Simulation summary

Compound, Symmetry, Theory, Remark, Magnetic moment [μB/atom], experimental value
Lu2O5Sr2, "Cmcm, #63", r2SCAN meta-GGA, -, 0.00, -
Al2InMn, "P4/nmm, #129", r2SCAN meta-GGA, the magnetic order is undecided, 0.08, -
PdAgGa2, P21, r2SCAN meta-GGA, -, 0.00, -
Li2MoTe3, "Pma2, #28", r2SCAN meta-GGA, -, 0.00, -
Mg3CdPb2, P-4m2, r2SCAN meta-GGA, -, 0.00, -
GeLaP2, "C2/m, #12", r2SCAN+rVV10, -, 0.00, -
FeMn3ScTi, "C2/m, #12", r2SCAN meta-GGA, -, 0.60, -
GePtY2, "Pmn2_1, #31", r2SCAN meta-GGA, -, 0.00, -
MnRu4, "R-3m, #166", r2SCAN meta-GGA, -, 0.00, -
AlO6SrTiY, "Pc, #7", r2SCAN meta-GGA, -, 0.00, -
CoCrP3PdSr, "P2/c, #13", r2SCAN meta-GGA, the magnetic order is undecided, 0.05, -
NbTi2Zr, "Pbcm, #57", r2SCAN meta-GGA, the magnetic order is undecided, 0.00, -
HgZn2Te3, Cc, r2SCAN+rVV10, -, 0.00, -
YScTe3, C2/c, r2SCAN+rVV10, -, 0.00, -
VWN3, Cmcm, r2SCAN meta-GGA, -, 0.00, -
NiO6Ta2, "Pnnm, #58", r2SCAN+U, the magnetic order is undecided, 0.00, -
CoNiS4Sn, "P2_1, #4", r2SCAN+rVV10, -, 0.14, -
Mn3S4, "C2/m, #12", r2SCAN+rVV10, the magnetic order is undecided, 0.00, -
Fe2Al2Si3, Im-3m, r2SCAN meta-GGA, -, 0.00, -
Fe3Si, Pm-3n, r2SCAN meta-GGA, -, 1.90, "Fe3Si (D0_3 (AlFe3 type), Fm-3m): saturation moment per atom = 1.21 μB (6.5 K)"
O5SnZn4, "P2_1, #4", r2SCAN+rVV10, -, 0.00, -
C2CoNa3O7, "P-1, #2", HSE06 hybrid DFT, the magnetic order is undecided, 0.00, -
B2Ru3Ti, "C2/m, #12", r2SCAN meta-GGA, -, 0.00, -
Mn23W6, "R-3m, #166", r2SCAN meta-GGA, -, 0.18, -
CaAg2, Imma, r2SCAN+rVV10, -, 0.00, -
MnRu3, "Pm-3m, #221", r2SCAN meta-GGA, -, 0.18, -
LaNbO3, Pma2, r2SCAN meta-GGA, -, 0.00, -
AuAlWO6, C2/m, r2SCAN meta-GGA, -, 0.00, -
CoLaNi4, "P6/mmm, #191", r2SCAN meta-GGA, -, 0.49, -
Co3Ag3Sb4, P21/m, r2SCAN+rVV10, -, 0.00, -
AgCuO4Y2, "R-3m, #166", r2SCAN meta-GGA, -, 0.00, -
TbInSiO5, P-1, r2SCAN+rVV10, 4f moments left out, 0.00, -